Computed values

- Cu2BaAs2 (space group P4/nmm, no. 129): HSE06 density of states within about 0.2 eV of the Fermi level 0.313 states/eV per atom
- SnNbTi2 (space group Cmcm, no. 63): LDA density of states within about 0.2 eV of the Fermi level 0.938 states/eV per atom
- CaLaPdAg (space group F-43m): LDA density of states within about 0.2 eV of the Fermi level 0.625 states/eV per atom, mean Fermi velocity 5.324 10⁵ m/s
- Zr2PdAl2 (space group P4/mbm): N12 density of states within about 0.2 eV of the Fermi level 0.467 states/eV per atom
- AgAuSb4 (space group P2/m, no. 10): LDA (VWN) density of states within about 0.2 eV of the Fermi level 0.546 states/eV per atom
- Cd2LaZn3 (space group P6/mmm): AM05 density of states within about 0.2 eV of the Fermi level 0.427 states/eV per atom
- AgPdZn2 (space group P4/mmm): LDA (VWN)+SOC density of states within about 0.2 eV of the Fermi level 0.333 states/eV per atom
- Hf2ZrSe2Te4 (space group P3m1), -0.8% uniaxial strain along [11-20]: r2SCAN+D3(BJ) density of states within about 0.2 eV of the Fermi level 0.157 states/eV per atom, energy relative to the unstrained cell 0.553 meV/atom, uniaxial stress, positive in tension -0.685 GPa